Calculated properties

an isolated pair of neutral He and Zr atoms, lowest electronic state found, classical scattering by the repulsive part of the potential, by centre-of-mass energy
functional: scalar-relativistic r2SCAN
remark: not checked against measurements
transport cross-section σ_tr at E = 100 eV: 1.65 Å²
transport cross-section σ_tr at E = 300 eV: 0.815 Å²
transport cross-section σ_tr at E = 1000 eV: 0.314 Å²
transport cross-section σ_tr at E = 3000 eV: 0.108 Å²

amorphous indium gallium zinc oxide with an atomic ratio of In:Ga:Zn = 5:1:6, Zn atom (bonded to 4 O and 1 H; to 4 O without the defect; 1.80 Å from the defect) at interstitial H (charge -1; as H on metal; nearest metals Zn at 1.7 Å, Zn at 1.8 Å, Zn at 2.7 Å, Zn at 3.1 Å and Zn at 3.2 Å)
functional: HSE06 on r2SCAN geometries
remark: such values missed their lab check; a learned potential made the glass; usually not the lowest form at this charge
C_Q(⁶⁷Zn): 13.4 MHz

Al* + RuCl4* → AlCl* + RuCl3* on Al-terminated RuAl(100)
functional: harmonic transition-state theory on rev-vdW-DF2
remark: this method missed its lab check on barriers; a bond is so stretched that an adsorbate may be little more than its pieces; the saddle is only one stage's, and another may be higher; DFT didn't follow the whole path
300 °C reverse rate constant per site at unit coverages, log10(k/s⁻¹): 6.6

SiOₓ glass (x = 1.75, simulated as Si40O70), reaction Si-O + H2O → Si-OH + H-O of one molecule with one Si-O bond, lowest found in a search over such bonds
functional: r2SCAN on r2SCAN+rVV10 geometries
remark: the same calculation in r2SCAN+rVV10 missed its lab check on reaction energies; the glass is a bond-switching model
net reaction energy E_rxn (reference: molecule in vacuum and empty glass matrix, negative values favorable): -0.52 eV

BF3 on hydroxylated h-La2O3(0001) (10.0 OH/nm²), coverage 0.83 per nm², intact
functional: RPBE-D3//r2SCAN+rVV10
remark: not checked against measurements; one of several forms of this termination; the surface is metastable, as it has a lower form
adsorption energy, negative when adsorption is favourable: -1.99 eV

gas-phase ion-pair formation e⁻ + Si(NH2)(OMe) → Si(NH2)⁺ + OCH3⁻ + e⁻
functional: B2GP-PLYP-D3(BJ)//ωB97X-D3(BJ)
remark: not checked against measurements
E_th (thermochemical, 0 K): 9.89 eV

Al/Rh-terminated RhAl(110) with adsorbed Rh(C2H4)Cl2
functional: rev-vdW-DF2
remark: this method missed its lab check; some starts fell apart, so it may be short-lived
formation energy relative to Rh(s), CH4(g), HCl(g) and H2(g): 0.01 eV

dehydrated amorphous SiO2 with strained, exposed Si sites and 1.4 free OH/nm², C atom (bonded to H and 2 C; one of 4 alike) of intact adsorbed benzotriazole, coverage 0.69 per nm²
functional: r2SCAN ΔSCF on r2SCAN+rVV10 geometries
remark: not checked against measurements; one small patch, and a learned potential made the glass; the surface is metastable, as it has a lower form
core-level C 1s binding-energy shift (relative to C bonded to H and 2 C in gaseous benzotriazole, 1.38 and 1.40 Å from its heavy neighbours): 0.80 eV
initial-state part of the C 1s shift (relative to C bonded to H and 2 C in gaseous benzotriazole, 1.38 and 1.40 Å from its heavy neighbours): 1.51 eV
final-state (screening) part of the C 1s shift (relative to C bonded to H and 2 C in gaseous benzotriazole, 1.38 and 1.40 Å from its heavy neighbours): -0.71 eV

gas-phase reaction MgCl(NMe2) → MgCl + NMe2
functional: CCSD(T)//PBE0-D3(BJ)
remark: not checked against measurements
DH_298 (bond dissociation enthalpy): 283.7 kJ/mol

rutile F2Mg [P4_2/mnm], tungsten substitutional on magnesium
functional: DD-RSH-CAM
luminescence band width at 300 K for capture of an electron by the defect with charge +2: 0.93 eV

the reaction SiH3SiH2* → SiH3* + SiH2* on Mo(111)
functional: harmonic transition-state theory on r2SCAN+rVV10//rev-vdW-DF2
remark: the same calculation in rev-vdW-DF2 missed its lab check on barriers
log10 of the forward rate coefficient in s⁻¹ at 200 °C: 11.3
log10 of the forward rate coefficient in s⁻¹ at 300 °C: 11.5
log10 of the forward rate coefficient in s⁻¹ at 400 °C: 11.7
300 °C reverse rate constant per site at unit coverages, log10(k/s⁻¹): -7.5

wurtzite AlN [P6_3mc], germanium substitutional on aluminum, charge 0, spin 1/2, about Cs symmetry, nucleus: Al with 4 N at 1.89 to 1.90 Å, 5.2 Å from the atom with the most spin
functional: r2SCAN on HSE06 geometries
remark: this charge is never the stable one; rough, as it's sensitive to the k-mesh; the isotropic part lacks core polarization
²⁷Al isotropic hyperfine coupling constant: 9.03 MHz
²⁷Al dipolar hyperfine coupling b (A_∥ = a_iso + 2b): 0.25 MHz

fluorine-passivated Si(100)-2×1 surface with one fluorine atom on each dimer atom, etch step (*Si)2SnF2 + HF(g) → (*Si)SnF3 + *SiH (HF breaking the Sn-Si back bond; once the site has reacted with 1 F2; Sn in place of the reacting Si atom), 1.18 nm² cell
functional: r2SCAN+rVV10
Sn-F distance at the transition state (a bond that the reaction forms): 2.06 Å
Si-H distance at the transition state (a bond that the reaction forms): 1.74 Å
scissile F–H bond length in the transition structure: 1.25 Å
scissile Sn–Si bond length in the transition structure: 3.03 Å
lower limit of the transition-state imaginary vibrational frequency: 870 cm-1

3R-MoS2 [R3m], germanium substitutional on sulfur, on the 3a site with 3 Mo neighbours at a mean 2.40 Å
functional: HSE06
most positive stable charge state: 0.00 e
lowest value of q among the stable charge states: -2 e

the gas-phase dissociative ionization e⁻ + RuCp(SiH3)(CO) → Ru(SiH3)(CO) + Cp⁺ + 2 e⁻
functional: B2GP-PLYP-D3(BJ)//ωB97X-D3(BJ)
remark: not checked against measurements
E_th (thermochemical, 0 K): 12.86 eV

missing oxygen atom in amorphous In-Zn oxide with an In-to-Zn atomic ratio of 1:1, Fermi level at the conduction band minimum, against ½O2
functional: HSE06 (relaxed in HSE06)
remark: a learned potential made the glass; not checked against measurements; some of its traps are shallow in r2SCAN, and may ionise in a larger cell
standard deviation of the site-dependent formation energy for the charge state q = 0: 0.35 eV

polar o-HfO2 with 6.25% of the cations replaced by Ce, (001) film at -1% biaxial strain, one quasi-random Hf30Ce2O64 cell
functional: PBEsol
remark: not checked against measurements
a lattice parameter: 5.195 Å
unit-cell dimension along the b axis: 4.995 Å
c-axis lattice constant: 5.106 Å

cyclo[C(CH2CH3)CH2CH2CH2CHCH](ads) on Ru(0001)
functional: rev-vdW-DF2
q_Bader(ads): -0.30 e
ΔΦ (after minus before adsorption) at one adsorbate per 1.02 nm²: -1.25 eV
largest harmonic frequency of the adsorbed species: 3019 cm-1

Rh(cyclo-C(CH2)CHCHCHCH)* → Rh* + cyclo-C(CH2)CHCHCHCH* on Rh(111)
functional: optB88-vdW//rev-vdW-DF2
remark: the same calculation in rev-vdW-DF2 missed its lab check; the saddle has no imaginary mode on a rigid slab
E_a from the adsorbed reactant: 0.39 eV

O vacancy with added NH near the a-HfO2/a-In2O3 interface, 0.6 Å into the amorphous In2O3 from interface 1
functional: HISS
remark: one site in one model; the glass itself may hold the carrier; the passivant doesn't stay bonded at the defect; includes a wider rearrangement of the stack; the same calculation in HSE06 missed its lab check
E_t − E_v (+4/+2), a-In2O3: 2.08 eV

gaseous SbH2(NH2), name: amidodihydridoantimony
functional: binary-encounter-Bethe (BEB) theory on Hartree-Fock orbitals with an ωB97M-V threshold
remark: not checked against measurements
maximum total EI cross section: 7.90 Å²
E(σ_max) for electron-impact ionization: 62 eV

the gas-phase dissociative electron attachment e⁻ + MoCl(CO)4 → Mo(CO)4 + Cl⁻
functional: B2GP-PLYP-D3(BJ)//ωB97X-D3(BJ)
remark: not checked against measurements
E_th (thermochemical, 0 K): -0.54 eV

gas-phase dissociative ionization e⁻ + disilazane → SiH3NHSiH2⁺ + H + 2 e⁻
functional: B2GP-PLYP-D3(BJ)//ωB97X-D3(BJ)
remark: not checked against measurements
E_th (thermochemical, 0 K): 10.31 eV

amorphous organosilicate dielectric (SiCOH) averaging 0.67 methyl groups per silicon atom (simulated as Si27C18O45H54), one Ar atom, at one cell's bottleneck, centred 1.8 Å from the nearest atom of the undisturbed glass, closest contact Ar to H 2.74 Å
functional: PBE0-D3(BJ) on r2SCAN+rVV10 geometries
remark: not checked against measurements; the glass is a bond-switching model
permeation energy barrier ΔE_perm (top of the easiest pathway through the glass, with the free gas as zero): 0.11 eV
diffusion energy barrier ΔE_diff (top of the easiest pathway through the glass, with the lowest-energy site as zero): 0.31 eV

InGaZnO4 (amorphous, low density, 4.75 g/cm³), Zn atom (bonded to 4 O; 3.88 Å from the defect) at interstitial H (charge +1; as a hydroxyl; nearest metals Ga at 2.4 Å, Ga at 2.6 Å, Zn at 2.7 Å, Zn at 2.9 Å and In at 3.2 Å)
functional: LAK on r2SCAN geometries
remark: such values missed their lab check; a learned potential made the glass
C_Q(⁶⁷Zn): 15.1 MHz

the gas-phase dissociative electron attachment e⁻ + CoOCl → CoCl⁻ + O
functional: CCSD(T)//ωB97X-D3(BJ)
remark: not checked against measurements; some of this molecule's thresholds have a large triples correction
E_th (thermochemical, 0 K): 2.99 eV

gaseous Te(iPr)⁺, triplet, cation of: isopropyltellurium
functional: B2GP-PLYP-D3(BJ)//ωB97X-D3(BJ)
remark: the singlet is spin-contaminated, so the true gap is probably about twice this
ΔE_elec(singlet − triplet): 0.38 eV

gas-phase electron–SnH3I collision process yielding the SnH3⁺ fragment ion, a neutral I atom and 2 free electrons
functional: PBE0-D3(BJ)//ωB97X-D3(BJ)
remark: not checked against measurements
E_th (thermochemical, 0 K): 10.41 eV

substrate-free Hf0.5Zr0.5O2 film 6 cation layers thick, cut parallel to the (100) plane of the antipolar Pbca crystal, indexed on a 10.0 × 5.2 × 5.1 Å cell, Hf and Zr in alternate planes, at -3% biaxial strain, bare
functional: one-shot HSE06 on r2SCAN+rVV10 orbitals and geometries
remark: not checked against measurements; it may have no barrier to the lower form; only metastable
surface formation energy (mean of both faces, relative to the equally strained crystal): 1.81 J/m2
E − E_bulk(monoclinic P21/c, unstrained): 605.8 meV per cation

HF-induced splitting of Si(GeH3)3-GeH3 (SiGe model cluster) at its Si–Ge bond under aqueous conditions, 3 further explicit waters, etchant at 1 mol/L, associative path
functional: PBE0-D3(BJ)/SMD//B3LYP-D4
remark: this method missed its lab check
G_rel of the reactant complex (RC) at 25 °C, with the infinitely separated reactants set to zero: 26.5 kJ/mol
ΔG‡(TS1) relative to separated reactants (Si–F formation + 2 H transfers, 25 °C): 106.0 kJ/mol
relative Gibbs energy of intermediate 1 (adduct, 25 °C, separated reactants = 0): 91.8 kJ/mol
free energy of intermediate 2, with the bond cleaved and a new group on the centre, relative to the isolated reactants at 25 °C: 114.7 kJ/mol
TS3 Gibbs energy vs. free reactants (2 H transfers, 25 °C): 118.0 kJ/mol
Gibbs free energy of the product complex relative to the separated reactants at 25 °C: 11.6 kJ/mol

corundum-type Ga2O3, arsenic substitutional on gallium, neutral, 1e20 defects/cm³
functional: r2SCAN + T-matrix and Boltzmann transport
remark: this method missed its lab check; may not be converged in the phonon mesh
in-plane (⊥ c) lattice thermal conductivity at 300 K: 13.6 W/(m K)
phonon thermal conductivity parallel to the c-axis at T = 300 K: 14.9 W/(m K)

a-TiO2 with an OH site density of 4.1 sites/nm², reaction O-H* + hexyne → O-(hexyne·H)* (hexyne = 3-hexyne), 1.46 nm² cell
functional: rev-vdW-DF2//r2SCAN+rVV10
remark: r2SCAN+rVV10 missed its lab check on barriers; one patch of a glass that a learned potential made; the saddle may be that of another motion
activation barrier relative to the adsorbed state: 0.95 eV
E_TS relative to the separated reactants: 0.11 eV